Crystal	Theory	Remark	Result
Au(001) coating on ζ-Fe2N-type V2C(110)	r2SCAN+rVV10	-	interfacial work of separation 3.29 J m⁻²; adhesion energy W_ad (capped at twice the metal's surface energy) 2.79 J m⁻²; wetting angle 0 deg; interfacial separation 1.75 Å
Si(111) with a V3Si overlayer	r2SCAN with HSE06 band edges	this method failed its lab check	electron Schottky barrier 0.45 eV; hole Schottky barrier 0.66 eV
Si(111) with a PtSi overlayer, with segregated Er	r2SCAN	-	interfacial energy per unit area (γ_int) 0.20 J m⁻²
monolayer h-BN on ZrSiTe	r2SCAN+rVV10	-	rigid work of separation 0.257 J m⁻²; interfacial spacing 3.61 Å; contact work function 4.898 eV; sheet-induced vacuum level shift -0.193 eV
double-layer Na2Pt(OH)6	r2SCAN+rVV10	-	work of adhesion 0.56 J m⁻²; interfacial shear stiffness 163.0 GPa/nm; vertical gap between the layers' outermost atomic centres 0.874 Å
ZrSi2(010) [Cmcm] on BaTe(100) [Fm-3m]	r2SCAN+rVV10 with HSE06 band edges	this method failed a lab check: a barrier's change between two metals on one substrate	electron Schottky barrier 0.22 eV; hole Schottky barrier 1.82 eV
TiSi2(111) [Fddd] deposited on NbN(10-11) [P-6m2]	r2SCAN+rVV10	-	interfacial work of separation 3.08 J m⁻²; minimum distance across the interface d_min 1.90 Å; contact potential difference Φ(TiSi2) − Φ(NbN) 0.94 eV
a-Al2Sn2O7 on top of 3C-SiC	r2SCAN with hybrid band edges	a learned potential made the glass; this method failed its lab check	ΔE_c (Al2Sn2O7 relative to 3C-SiC) -0.317 eV; ΔE_v (hole barrier) 2.433 eV